Computed values

r2SCAN+U run on Cr2VO6 in P42/mnm finished: log moment slope with log volume = 0.82, hydrostatic bulk modulus = 234 GPa
DFT (r2SCAN) run on Ca2RhGa6 in C2/m finished: formation energy = -0.54 eV per atom
r2SCAN+rVV10 shifted to the HSE06 gap run on InNpSnCl6 in P-31c finished: refractive index at 589 nm (across c) = 1.95, refractive index at 589 nm (along c) = 1.89
DFT (r2SCAN) run on SrPdIn in Pnma finished: elastic constant (C44) = 36.3 GPa, elastic constant (C55) = 23.5 GPa, elastic constant (C66) = 23.4 GPa
DFT (r2SCAN) run on ScRuAs in P-62m finished: mean Bader charge (Sc) = 1.60 e, mean Bader charge (Ru) = -0.59 e, mean Bader charge (As) = -1.01 e
r2SCAN+rVV10 run on KCaPu2Br8 in P2/m finished: states at Fermi level with spin-orbit coupling = 0.76 per eV per atom
r2SCAN+SOC run on SrCu2F8 in I-4 finished: r2SCAN gap with the coupling = 1.84 eV
DFT (r2SCAN) run on SrAu4 in I4/mmm finished: plasma frequency = 5.12 eV, rms Fermi velocity = 9.12 ×10⁵ m/s, resistivity times mean free path = 17.5 ×10⁻¹⁶ Ω m², lowest plasma frequency = 5.02 eV, highest plasma frequency = 5.31 eV, resistivity times mean free path along best axis = 17.4 ×10⁻¹⁶ Ω m²